Holes in Sr4Bi2O [I4mm, no. 107] was studied in r2SCAN with spin–orbit coupling (remark: The undoped crystal's own electrons and holes change the coefficient by 10 μV/K or more up to 10¹⁸ per cm³ at 900 K, and the second set's often at heavier doping and lower temperature too. Those values hang on the gap, and on giving electrons and holes the same relaxation time. r2SCAN usually makes a gap too narrow. HSE06 gives these bands a gap of 0.88 eV), where its S (600 K, doping 1e+18 cm⁻³) equals 500 uV/K, its S (600 K, doping 1e+19 cm⁻³) equals 308 uV/K, its S (600 K, doping 1e+20 cm⁻³) equals 141 uV/K and its S (600 K, doping 1e+21 cm⁻³) equals 32 uV/K. Electrons in Ba(ClO3)2·H2O [C2/c, no. 15] was studied in HSE06 with spin–orbit coupling, where its S (600 K, doping 1e+18 cm⁻³) equals -764 uV/K, its S (600 K, doping 1e+19 cm⁻³) equals -566 uV/K, its S (600 K, doping 1e+20 cm⁻³) equals -368 uV/K and its S (600 K, doping 1e+21 cm⁻³) equals -173 uV/K. Within r2SCAN+U, AgCoRhF6 [P312] is found to have a vibrational free energy at 50 K of 49 meV per atom, a vibrational free energy at 100 K of 46 meV per atom, a vibrational free energy at 200 K of 32 meV per atom, a vibrational free energy at 298 K of 9 meV per atom, a vibrational free energy at 600 K of -102 meV per atom and a vibrational free energy at 1000 K of -305 meV per atom. Cs2LiPO4 [Cmc2_1, no. 36] was studied in r2SCAN meta-GGA (remark: signs depend on the cell's orientation), where its ionic part of the EO coefficient r33 equals 1.49 pm/V, its ionic part of the EO coefficient r13 equals -1.50 pm/V, its ionic part of the EO coefficient r51 equals -1.24 pm/V, its ionic part of the EO coefficient r42 equals 0.11 pm/V and its ionic part of the EO coefficient r23 equals -0.20 pm/V. Ta4Nb [I4/m, no. 87] was studied in r2SCAN meta-GGA, where its plasma energy ħω_p equals 7.8 eV, its RMS Fermi speed equals 0.58 ×10⁶ m/s, its Allen–Dynes logarithmically averaged phonon energy equals 13 meV, its λ-weighted rms phonon frequency √⟨ω²⟩ equals 14 meV, its electron-phonon coupling constant λ times mean square phonon energy equals 230 meV² and its phonon energy at which the cumulative electron-phonon coupling λ(ω) reaches half its total equals 13 meV. Within r2SCAN with spin–orbit coupling, holes in Sb2SeS2 [Pnma] (remark: The undoped crystal's own electrons and holes change the coefficient by 10 μV/K or more up to 10¹⁸ per cm³ at 600 K and up to 10¹⁹ at 900 K, and the second set's often at heavier doping and lower temperature too. Those values, of which some even have their sign reversed, hang on the gap, and on giving electrons and holes the same relaxation time. r2SCAN usually makes a gap too narrow. HSE06 gives these bands a gap of 0.73 eV) is found to have a S (300 K, doping 1e+18 cm⁻³) of 374 uV/K, a S (300 K, doping 1e+19 cm⁻³) of 196 uV/K, a S (300 K, doping 1e+20 cm⁻³) of 73 uV/K and a S (300 K, doping 1e+21 cm⁻³) of 47 uV/K. Ca2Bi2O5 [P2_1/c, no. 14] was studied in r2SCAN meta-GGA, where its E_f equals -2.12 eV atom⁻¹. Electrons in TaCoSi [Pnma, no. 62] was studied in HSE06 with spin–orbit coupling, where its S (600 K, doping 1e+18 cm⁻³) equals 5 uV/K, its S (600 K, doping 1e+19 cm⁻³) equals 5 uV/K, its S (600 K, doping 1e+20 cm⁻³) equals 3 uV/K and its S (600 K, doping 1e+21 cm⁻³) equals -19 uV/K.